[HSE06 on r²SCAN geometries] amorphous-phase InGaZnO₄, O atom (bonded to 1 In and 2 Ga; 3.40 Å from the defect) at interstitial H (charge +1; as a hydroxyl; nearest metals In at 2.3 Å, Ga at 2.4 Å, In at 2.5 Å, Ga at 2.6 Å and Ga at 2.9 Å) (remark: such values missed their lab check; a learned potential made the glass): C_Q(¹⁷O) = 5.34 MHz